Crystal; Space group; Functional; Remark; Formation energy [eV/atom]
ordered ZnSe0.8Te0.2; R3m; r2SCAN-L; -; -0.7
W4MoC5; Amm2; AM05; doubtful: it includes the strain energy of another functional's geometry; -0.2
In2GeBr2I2; C2/m; r2SCAN meta-GGA; doubtful: it relaxed to a cell whose proportions differ from the given one's by over 8%; -0.6
In4Bi2SbSe; I-42m; SevenNet-0 (machine-learned potential); -; -0.1
LuInSe2; Cm; DFT-LDA; doubtful: it includes the strain energy of another functional's geometry; -1.2
Be2CuInTe4; I-42m; PET-OMat-S (machine-learned potential); -; -0.3
MgIn2SeSTe2; P1; MACE-MPA-0 (machine-learned potential); -; -0.6
ordered Pd4Te0.5S0.5; P-4; HSE06 hybrid DFT; -; -0.4
CoCu7; Fmmm; BEEF-vdW; -; 0.1
In3Ga3SeS2Te3; P1; MACE-MPA-0+D3(BJ) (machine-learned potential); -; -0.4
Pb3SnTe4; Cmmm; DFT (PBEsol); -; -0.4
NaAlS2; R3m; RPA@r2SCAN; -; -1.5